Relaxed structures from a DFT study of Al(CH3)F2 adsorbed on Rh(100)

They can include metastable forms and reference structures, such as a clean host or a free molecule. Learned potentials proposed many of the starting structures, and made any amorphous part.

A slab (AlCF2H3Rh80), relaxed in rev-vdW-DF2 with the first 48 atoms held:
87
Lattice="10.7803 0 0 0 10.7803 0 0 0 25" pbc="T T F"
Rh 0 0 6
Rh 2.695 0 6
Rh 5.39 0 6
Rh 8.085 0 6
Rh 0 2.695 6
Rh 2.695 2.695 6
Rh 5.39 2.695 6
Rh 8.085 2.695 6
Rh 0 5.39 6
Rh 2.695 5.39 6
Rh 5.39 5.39 6
Rh 8.085 5.39 6
Rh 0 8.085 6
Rh 2.695 8.085 6
Rh 5.39 8.085 6
Rh 8.085 8.085 6
Rh 1.347 1.347 7.906
Rh 4.043 1.347 7.906
Rh 6.738 1.347 7.906
Rh 9.433 1.347 7.906
Rh 1.347 4.043 7.906
Rh 4.043 4.043 7.906
Rh 6.738 4.043 7.906
Rh 9.433 4.043 7.906
Rh 1.347 6.738 7.906
Rh 4.043 6.738 7.906
Rh 6.738 6.738 7.906
Rh 9.433 6.738 7.906
Rh 1.347 9.433 7.906
Rh 4.043 9.433 7.906
Rh 6.738 9.433 7.906
Rh 9.433 9.433 7.906
Rh 0 0 9.811
Rh 2.695 0 9.811
Rh 5.39 0 9.811
Rh 8.085 0 9.811
Rh 0 2.695 9.811
Rh 2.695 2.695 9.811
Rh 5.39 2.695 9.811
Rh 8.085 2.695 9.811
Rh 0 5.39 9.811
Rh 2.695 5.39 9.811
Rh 5.39 5.39 9.811
Rh 8.085 5.39 9.811
Rh 0 8.085 9.811
Rh 2.695 8.085 9.811
Rh 5.39 8.085 9.811
Rh 8.085 8.085 9.811
Rh 1.349 1.349 11.724
Rh 6.751 1.339 11.748
Rh 9.43 1.345 11.74
Rh 4.05 1.351 11.727
Rh 1.351 4.05 11.727
Rh 4.044 4.044 11.73
Rh 6.738 4.037 11.734
Rh 9.432 4.044 11.731
Rh 4.037 6.738 11.734
Rh 6.721 6.721 11.715
Rh 9.445 6.74 11.735
Rh 1.339 6.751 11.748
Rh 1.345 9.43 11.74
Rh 4.044 9.432 11.731
Rh 6.74 9.445 11.735
Rh 9.439 9.439 11.743
Rh 0.029 0.029 13.547
Rh 8.084 8.084 13.52
Rh 2.702 0.004 13.55
Rh 5.374 0.001 13.556
Rh 0.004 2.702 13.55
Rh 2.695 2.695 13.554
Rh 5.388 2.697 13.557
Rh 8.087 2.708 13.557
Rh 0.001 5.374 13.556
Rh 2.697 5.388 13.557
Rh 5.39 5.39 13.556
Rh 8.083 5.4 13.552
Rh 2.708 8.087 13.557
Rh 5.4 8.083 13.552
Rh 10.779 8.069 13.624
Rh 8.069 10.779 13.624
F 10.49 8.524 15.883
Al 8.764 8.765 15.86
F 8.526 10.49 15.882
H 7.936 6.682 17.109
H 6.68 7.947 17.113
C 7.76 7.763 17.207
H 8.082 8.079 18.213

A slab (AlCF2H3Rh80), relaxed in rev-vdW-DF2 with the first 48 atoms held:
87
Lattice="10.7803 0 0 0 10.7803 0 0 0 25" pbc="T T F"
Rh 0 0 6
Rh 2.695 0 6
Rh 5.39 0 6
Rh 8.085 0 6
Rh 0 2.695 6
Rh 2.695 2.695 6
Rh 5.39 2.695 6
Rh 8.085 2.695 6
Rh 0 5.39 6
Rh 2.695 5.39 6
Rh 5.39 5.39 6
Rh 8.085 5.39 6
Rh 0 8.085 6
Rh 2.695 8.085 6
Rh 5.39 8.085 6
Rh 8.085 8.085 6
Rh 1.347 1.347 7.906
Rh 4.043 1.347 7.906
Rh 6.738 1.347 7.906
Rh 9.433 1.347 7.906
Rh 1.347 4.043 7.906
Rh 4.043 4.043 7.906
Rh 6.738 4.043 7.906
Rh 9.433 4.043 7.906
Rh 1.347 6.738 7.906
Rh 4.043 6.738 7.906
Rh 6.738 6.738 7.906
Rh 9.433 6.738 7.906
Rh 1.347 9.433 7.906
Rh 4.043 9.433 7.906
Rh 6.738 9.433 7.906
Rh 9.433 9.433 7.906
Rh 0 0 9.811
Rh 2.695 0 9.811
Rh 5.39 0 9.811
Rh 8.085 0 9.811
Rh 0 2.695 9.811
Rh 2.695 2.695 9.811
Rh 5.39 2.695 9.811
Rh 8.085 2.695 9.811
Rh 0 5.39 9.811
Rh 2.695 5.39 9.811
Rh 5.39 5.39 9.811
Rh 8.085 5.39 9.811
Rh 0 8.085 9.811
Rh 2.695 8.085 9.811
Rh 5.39 8.085 9.811
Rh 8.085 8.085 9.811
Rh 1.354 1.339 11.72
Rh 4.04 1.354 11.725
Rh 6.742 1.353 11.728
Rh 9.431 1.35 11.736
Rh 1.353 4.047 11.735
Rh 6.747 4.039 11.749
Rh 9.424 4.041 11.743
Rh 4.058 4.057 11.747
Rh 1.349 6.742 11.733
Rh 4.043 6.734 11.739
Rh 6.731 6.742 11.732
Rh 9.419 6.729 11.744
Rh 1.342 9.43 11.732
Rh 4.034 9.432 11.72
Rh 6.736 9.434 11.723
Rh 9.434 9.431 11.732
Rh 5.388 0.001 13.547
Rh 5.371 2.672 13.545
Rh 5.38 8.114 13.539
Rh 8.083 8.095 13.546
Rh 8.08 10.764 13.547
Rh 0.001 0.006 13.555
Rh 2.695 0.001 13.553
Rh 0.013 2.705 13.556
Rh 2.69 2.689 13.554
Rh 8.063 2.651 13.607
Rh 2.693 5.395 13.557
Rh 5.372 5.387 13.63
Rh 10.766 5.386 13.554
Rh 0 8.088 13.557
Rh 2.691 8.088 13.555
Rh 8.073 5.391 13.686
C 6.853 5.522 15.409
H 5.699 5.73 15.422
Al 9.628 4.094 15.456
F 8.507 2.859 15.933
H 7.211 6.424 15.932
H 6.953 4.629 16.04
F 10.2 4.832 16.838

A slab (AlCF2H3Rh80), relaxed in rev-vdW-DF2 with the first 48 atoms held:
87
Lattice="10.7803 0 0 0 10.7803 0 0 0 25" pbc="T T F"
Rh 0 0 6
Rh 2.695 0 6
Rh 5.39 0 6
Rh 8.085 0 6
Rh 0 2.695 6
Rh 2.695 2.695 6
Rh 5.39 2.695 6
Rh 8.085 2.695 6
Rh 0 5.39 6
Rh 2.695 5.39 6
Rh 5.39 5.39 6
Rh 8.085 5.39 6
Rh 0 8.085 6
Rh 2.695 8.085 6
Rh 5.39 8.085 6
Rh 8.085 8.085 6
Rh 1.347 1.347 7.906
Rh 4.043 1.347 7.906
Rh 6.738 1.347 7.906
Rh 9.433 1.347 7.906
Rh 1.347 4.043 7.906
Rh 4.043 4.043 7.906
Rh 6.738 4.043 7.906
Rh 9.433 4.043 7.906
Rh 1.347 6.738 7.906
Rh 4.043 6.738 7.906
Rh 6.738 6.738 7.906
Rh 9.433 6.738 7.906
Rh 1.347 9.433 7.906
Rh 4.043 9.433 7.906
Rh 6.738 9.433 7.906
Rh 9.433 9.433 7.906
Rh 0 0 9.811
Rh 2.695 0 9.811
Rh 5.39 0 9.811
Rh 8.085 0 9.811
Rh 0 2.695 9.811
Rh 2.695 2.695 9.811
Rh 5.39 2.695 9.811
Rh 8.085 2.695 9.811
Rh 0 5.39 9.811
Rh 2.695 5.39 9.811
Rh 5.39 5.39 9.811
Rh 8.085 5.39 9.811
Rh 0 8.085 9.811
Rh 2.695 8.085 9.811
Rh 5.39 8.085 9.811
Rh 8.085 8.085 9.811
Rh 1.348 1.341 11.734
Rh 4.042 1.349 11.731
Rh 9.434 1.349 11.73
Rh 6.741 1.355 11.727
Rh 1.331 4.026 11.715
Rh 4.055 4.045 11.735
Rh 9.427 4.043 11.734
Rh 6.729 4.056 11.748
Rh 4.049 6.744 11.743
Rh 6.735 6.734 11.74
Rh 9.434 6.737 11.731
Rh 1.35 6.75 11.735
Rh 1.361 9.424 11.748
Rh 4.039 9.43 11.739
Rh 6.739 9.434 11.724
Rh 9.44 9.436 11.727
Rh 2.694 5.389 13.521
Rh 5.419 8.115 13.547
Rh 2.697 0.013 13.557
Rh 5.394 0.007 13.55
Rh 8.085 0 13.554
Rh 10.779 0.002 13.557
Rh 0 2.695 13.556
Rh 2.692 2.705 13.552
Rh 5.391 2.679 13.556
Rh 8.087 2.693 13.557
Rh 0.01 5.388 13.553
Rh 5.389 5.374 13.624
Rh 8.099 5.392 13.557
Rh 2.678 8.084 13.624
Rh 8.092 8.089 13.55
Rh 10.763 8.086 13.556
F 5.099 5.828 15.883
Al 3.374 6.073 15.86
F 3.141 7.8 15.879
H 2.529 3.998 17.113
H 1.288 5.277 17.123
C 2.366 5.081 17.212
H 2.696 5.392 18.216

A slab (AlCF2H3Rh80), relaxed in rev-vdW-DF2 with the first 48 atoms held:
87
Lattice="10.7803 0 0 0 10.7803 0 0 0 25" pbc="T T F"
Rh 0 0 6
Rh 2.695 0 6
Rh 5.39 0 6
Rh 8.085 0 6
Rh 0 2.695 6
Rh 2.695 2.695 6
Rh 5.39 2.695 6
Rh 8.085 2.695 6
Rh 0 5.39 6
Rh 2.695 5.39 6
Rh 5.39 5.39 6
Rh 8.085 5.39 6
Rh 0 8.085 6
Rh 2.695 8.085 6
Rh 5.39 8.085 6
Rh 8.085 8.085 6
Rh 1.347 1.347 7.906
Rh 4.043 1.347 7.906
Rh 6.738 1.347 7.906
Rh 9.433 1.347 7.906
Rh 1.347 4.043 7.906
Rh 4.043 4.043 7.906
Rh 6.738 4.043 7.906
Rh 9.433 4.043 7.906
Rh 1.347 6.738 7.906
Rh 4.043 6.738 7.906
Rh 6.738 6.738 7.906
Rh 9.433 6.738 7.906
Rh 1.347 9.433 7.906
Rh 4.043 9.433 7.906
Rh 6.738 9.433 7.906
Rh 9.433 9.433 7.906
Rh 0 0 9.811
Rh 2.695 0 9.811
Rh 5.39 0 9.811
Rh 8.085 0 9.811
Rh 0 2.695 9.811
Rh 2.695 2.695 9.811
Rh 5.39 2.695 9.811
Rh 8.085 2.695 9.811
Rh 0 5.39 9.811
Rh 2.695 5.39 9.811
Rh 5.39 5.39 9.811
Rh 8.085 5.39 9.811
Rh 0 8.085 9.811
Rh 2.695 8.085 9.811
Rh 5.39 8.085 9.811
Rh 8.085 8.085 9.811
Rh 6.739 1.346 11.724
Rh 9.44 1.344 11.727
Rh 1.361 1.357 11.748
Rh 4.039 1.35 11.74
Rh 1.349 4.03 11.735
Rh 4.049 4.036 11.743
Rh 6.735 4.046 11.74
Rh 9.434 4.044 11.731
Rh 4.055 6.736 11.735
Rh 6.729 6.725 11.748
Rh 9.427 6.737 11.734
Rh 1.331 6.754 11.715
Rh 1.348 9.439 11.734
Rh 4.042 9.431 11.731
Rh 6.741 9.426 11.727
Rh 9.434 9.431 11.73
Rh 5.419 2.666 13.547
Rh 2.694 5.392 13.52
Rh 8.085 0 13.554
Rh 2.679 2.697 13.625
Rh 8.092 2.691 13.55
Rh 10.764 2.694 13.556
Rh 0.01 5.393 13.552
Rh 5.389 5.406 13.623
Rh 8.099 5.388 13.557
Rh 0 8.085 13.556
Rh 2.692 8.075 13.553
Rh 5.391 8.101 13.556
Rh 8.087 8.087 13.557
Rh 2.697 10.767 13.557
Rh 5.394 10.773 13.55
Rh 10.779 10.779 13.557
F 3.131 2.989 15.883
Al 3.376 4.713 15.86
F 5.101 4.949 15.884
H 1.293 5.544 17.109
H 2.556 6.802 17.102
C 2.374 5.723 17.203
H 2.693 5.409 18.21

A slab (AlCF2H3Rh80), relaxed in rev-vdW-DF2 with the first 48 atoms held:
87
Lattice="10.7803 0 0 0 10.7803 0 0 0 25" pbc="T T F"
Rh 0 0 6
Rh 2.695 0 6
Rh 5.39 0 6
Rh 8.085 0 6
Rh 0 2.695 6
Rh 2.695 2.695 6
Rh 5.39 2.695 6
Rh 8.085 2.695 6
Rh 0 5.39 6
Rh 2.695 5.39 6
Rh 5.39 5.39 6
Rh 8.085 5.39 6
Rh 0 8.085 6
Rh 2.695 8.085 6
Rh 5.39 8.085 6
Rh 8.085 8.085 6
Rh 1.347 1.347 7.906
Rh 4.043 1.347 7.906
Rh 6.738 1.347 7.906
Rh 9.433 1.347 7.906
Rh 1.347 4.043 7.906
Rh 4.043 4.043 7.906
Rh 6.738 4.043 7.906
Rh 9.433 4.043 7.906
Rh 1.347 6.738 7.906
Rh 4.043 6.738 7.906
Rh 6.738 6.738 7.906
Rh 9.433 6.738 7.906
Rh 1.347 9.433 7.906
Rh 4.043 9.433 7.906
Rh 6.738 9.433 7.906
Rh 9.433 9.433 7.906
Rh 0 0 9.811
Rh 2.695 0 9.811
Rh 5.39 0 9.811
Rh 8.085 0 9.811
Rh 0 2.695 9.811
Rh 2.695 2.695 9.811
Rh 5.39 2.695 9.811
Rh 8.085 2.695 9.811
Rh 0 5.39 9.811
Rh 2.695 5.39 9.811
Rh 5.39 5.39 9.811
Rh 8.085 5.39 9.811
Rh 0 8.085 9.811
Rh 2.695 8.085 9.811
Rh 5.39 8.085 9.811
Rh 8.085 8.085 9.811
Rh 1.351 1.348 11.739
Rh 6.731 1.345 11.726
Rh 9.434 1.339 11.72
Rh 4.028 1.363 11.748
Rh 1.343 4.036 11.732
Rh 6.732 4.048 11.729
Rh 9.431 4.041 11.723
Rh 4.046 4.052 11.749
Rh 1.356 6.723 11.744
Rh 4.044 6.728 11.743
Rh 6.735 6.736 11.736
Rh 9.435 6.739 11.731
Rh 1.344 9.434 11.733
Rh 4.038 9.438 11.735
Rh 6.746 9.44 11.72
Rh 9.435 9.428 11.732
Rh 5.413 2.676 13.545
Rh 8.084 2.693 13.547
Rh 10.751 2.684 13.539
Rh 8.102 5.385 13.547
Rh 10.771 5.388 13.546
Rh 8.085 0 13.553
Rh 2.697 2.677 13.629
Rh 5.435 5.368 13.607
Rh 2.699 8.07 13.554
Rh 5.38 8.098 13.556
Rh 8.079 8.086 13.555
Rh 10.777 8.085 13.557
Rh 2.691 10.778 13.558
Rh 5.396 10.776 13.555
Rh 10.777 10.776 13.555
Rh 2.694 5.377 13.686
H 2.348 3.003 15.422
C 2.564 4.155 15.407
Al 3.99 6.931 15.456
H 1.668 4.519 15.935
F 5.23 5.816 15.932
H 3.461 4.251 16.034
F 3.242 7.491 16.838
